Calculations on the (010) surface of TaNbC2 (space group R-3m) (6.3 Å film) with DFT-PBEsol yield a mean distance to the nearest neighbour of 2.120 Å, a distance between the film's outermost nuclei of 4.707 Å and a shortest distance between two atoms of 2.063 Å.
With DFT-PBEsol, we obtain for a 2D sheet of tungsten rhenium oxide WReO4 a density of states within about 0.4 eV of the Fermi level of 0.383 states/eV per atom.
Calculations on a Ge substitutional on C in 2H-silicon carbide (1 of 18 replaced) with HSE06@PBE yield a calculated widest gap near the Fermi level of 2.522 eV and a calculated gap between filled and empty levels of 2.522 eV. Experimentally, undoped SiC (2H, P63mc) has a band gap of 3.2 eV.
With PBE+D3(BJ), we obtain for a 2D sheet of 4H-tin(IV) sulfide (space group P63mc) (2-layer slab) a mean distance to the nearest neighbour of 2.583 Å, a height between the outermost atoms of 8.827 Å and a mean spacing of the layers of 5.862 Å.
With DFT-PBE, we obtain for a Fe substitutional on Zn in orthorhombic magnesium cadmium zinc oxide MgCdZn2O4 (space group Amm2) (with 12.5% iron) a lattice constant a of 3.358 Å, a lattice constant b of 7.990 Å, a lattice constant c of 8.384 Å, a mean distance from the doped site to its 4 nearest neighbours of 1.964 Å and a change in volume per atom of 0.205 %.
With r²SCAN+rVV10, we obtain for monoclinic Ru-Co-Ni compound RuCoNi (001) (space group P21/m) (12.3-Å-thick slab) a density of states within about 0.2 eV of the Fermi level of 1.233 states/eV per atom, a spin polarisation near the Fermi level of -28.53 % and a largest spin moment on one atom of 1.998 μB.
Calculations on cubic potassium hexafluoronickelate (space group Fm-3m) with DFT-PBEsol yield a static permittivity of 5.5.
Calculations on β-silicon nitride (0001) (4.4-Å-thick slab) with HSE06@PBE yield an electron affinity of 4.13 eV. Experimentally, Si3N4 (amorphous) has an electron affinity of 2.1 eV.
With DFT-PBE, we obtain for a neutral Ta vacancy in trigonal TaMoCN (space group P3m1) (cell size N_atoms = 36) a density of states within about 0.4 eV of the Fermi level of 0.372 states/eV per atom.
Calculations on trigonal InGaNAs (space group P3m1) with DFT-PBE (remark: without LO-TO splitting) yield a top optical phonon of 466 cm-1.
With DFT-PBEsol, we obtain for Sb substituting for Sn (next to 2 S and 4 Se) in a sheet of Sn2GeSSe5 (1 in 6) (remark: doubtful) a work function of 5.62 eV.
With rev-vdW-DF2, we obtain for a 2D sheet of monoclinic ordered Sn0.75Ge0.25Se (space group Cm) (1L) (remark: doubtful) an ionization energy of 4.16 eV.
With DFT (r2SCAN), we obtain for the (11-20) surface of BaCd2P2 (space group P-3m1) (8.9 Å film) a mean distance to the nearest neighbour of 2.724 Å, a distance between the film's outermost nuclei of 6.709 Å and a shortest distance between two atoms of 2.581 Å.
Calculations on orthorhombic ordered Ge1.5Si1.5N4 (space group Imm2) with DFT (r2SCAN) yield a lattice constant a of 5.627 Å, a lattice constant b of 5.651 Å and a lattice constant c of 7.976 Å.
Calculations on orthorhombic Zn-Bi compound ZnBi (010) (space group Pbca) (7.9-Å-thick slab) with DFT-PBEsol yield an ionization energy of 4.30 eV.
Calculations on the (001) surface of IrO2 (space group P42/mnm) (7.9 Å film) with DFT-PBE yield a work function of 4.82 eV.
Calculations on C54-titanium disilicide (001) (10.6-Å-thick slab) with DFT-PBEsol yield a surface energy of 2.13 J/m2.
Calculations on orthorhombic Mg-Mn-Ir compound MgMn2Ir (100) (space group Ama2) (6.7-Å-thick slab) with DFT-PBE (remark: not the ground state) yield a surface energy of 1.38 J/m2.
Calculations on trigonal ordered In0.5Al0.5N (space group P3m1) (ε_biaxial = +1.5%, strain plane (0001) in the ordered-cell basis) with DFT-PBE yield a lattice constant a of 3.386 Å and a lattice constant c of 5.454 Å.
With PBE+D3(BJ), we obtain for a 2D sheet of hexagonal ordered In0.5Ga0.5Se (space group P63mc) (1L) (remark: doubtful) an ionization energy of 5.86 eV.
Calculations on the (101) surface of Zr2Ga (space group I4/mcm) (10.5 Å film) with DFT (LDA) yield a calculated band gap of 0.00 eV. In experiments on bulk Zr2Ga (C16, I4/mcm), the band gap is 0 eV (a metal, no gap).
With optB86b-vdW, we obtain for a Co substitutional on Cr in hexagonal chromium niobium sulfide CrNbS4 (space group P-6m2) (1 of 4 replaced) (remark: doubtful: the cells may be in different spin or electronic states, so their differences needn't come from the stated change) a density of states within about 0.4 eV of the Fermi level of 0.627 states/eV per atom, a spin polarisation near the Fermi level of 17.74 %, a net spin moment of the cell of 2.912 μB and a largest spin moment on one atom of 1.151 μB.
With WC, we obtain for tetragonal ZrCuSiAs (space group P4/nmm) a density of states within about 0.2 eV of the Fermi level of 0.174 states/eV per atom.
Calculations on tetragonal Hf3ZrSi4S4 (space group I4mm) with DFT-PBEsol yield a transverse speed of sound in a polycrystal of 3.587 km/s and an elastic Debye temperature of 466.9 K.
Calculations on a neutral Mg vacancy (site 2 of 2) in CaMg3H8 (space group Immm) (24-atom cell) with HSE06@PBE yield a calculated widest gap near the Fermi level of 3.103 eV and a calculated gap between filled and empty levels of 3.103 eV.
With DFT-PBEsol, we obtain for the (10-10) surface of Ni6Ge2P (space group P-62m) (10.6 Å film) a density of states within about 0.2 eV of the Fermi level of 0.444 states/eV per atom.
With HSE06@PBE, we obtain for rhombohedral ordered Sn0.25Si0.75 (space group R3m) a calculated band gap of 0.69 eV.
With optB88-vdW, we obtain for orthorhombic ordered NbAs0.5P0.5 (100) (space group Pmm2) (5.1-Å-thick slab) (remark: doubtful: it includes the strain energy of another functional's geometry) a surface energy of 2.44 J/m2.
With DFT (LDA), we obtain for orthorhombic Ni-Al-Bi compound Ni2AlBi (100) (space group Pmn21) (5.9-Å-thick slab) a work function of 4.73 eV.
Calculations on the neutral B interstitial in hexagonal hafnium tantalum niobium nitride Hf2Ta3NbN6 (space group P-6m2) (48-atom cell, μi = μi(pure element)) with DFT (r2SCAN) (remark: doubtful: it includes the strain energy of another functional's geometry) yield a defect formation energy of 4.11 eV.
With PET-MAD-S 1.6 (machine-learned potential), we obtain for rhombohedral indium gallium aluminum antimonide InGaAl2Sb4 (11-20) (space group R3m) (11.0-Å-thick slab) a surface energy of 0.56 J/m2.
Calculations on trigonal molybdenum aluminum silicide MoAlSi (space group P3212) with WC yield a density of states within about 0.4 eV of the Fermi level of 0.448 states/eV per atom.